Calculated properties

Formula; Symmetry; Case; Method; Remark; Work function [eV]; measured
W3Mo2; No. 12; (001) surface plane, 14.9 Å thin film; rev-vdW-DF2; -; 4.12; -
FeB-type TiSi; Pnma; (100) surface, 16.3 Å film; DFT-PBE; -; 2.94; -
TaMoAs2I2; No. 8; free-standing 2D crystal, 2 ML; PBE+D3(BJ); doubtful; 3.25; -
GeSSe; No. 156; free-standing 2D crystal, 3 ML; PBEsol+D3; doubtful; 5.99; -
GeSiCSn; P3m1; (11-20) surface, 5.6 Å film; DFT-PBE; -; 4.80; -
Pd2GeSi; No. 31; (100) surface plane, 3.5 Å thin film; DFT-r2SCAN; -; 4.87; -
Ti7C2N5; No. 12; (100) surface plane, 9.4 Å thin film; DFT-PBE; -; 3.00; -
ZrWC2; -; (11-20)-oriented film, ca. 9 Å thick, in the ordered crystal's own setting, outermost W sites occupied by Mo; DFT-PBEsol; -; 3.75; -
RhAl3; No. 123; (110) surface plane, 10.1 Å thin film; DFT (LDA); -; 4.69; -
Cu3Sn; -; (0001)-oriented film, thickness ≈ 8 Å, Ir substituted for the outermost Sn; DFT-PBE; -; 4.98; -
hcp Zr; -; (0001) surface plane, 7.7 Å thin film; DFT-PBEsol; -; 4.35; Zr (P63/mmc): work function 4.05 eV (thermionic)
V2MnFe; No. 123; (110) surface plane, 6.0 Å thin film; DFT-r2SCAN; doubtful; 4.51; -
Ta2WMo2; No. 69; (010) surface plane, 9.1 Å thin film; DFT (LDA); -; 4.57; -
TiNiSi4; No. 166; (11-20) surface plane, 7.3 Å thin film; DFT-PBE; -; 4.54; -
rock-salt HfN; -; (001) surface plane, 8.9 Å thin film; DFT (LDA); -; 2.56; HfN (Fm-3m): work function 3.7 eV
delta-Al3Ni2; P-3m1; (10-10) surface, 3.5 Å film; DFT-PBE; -; 4.41; -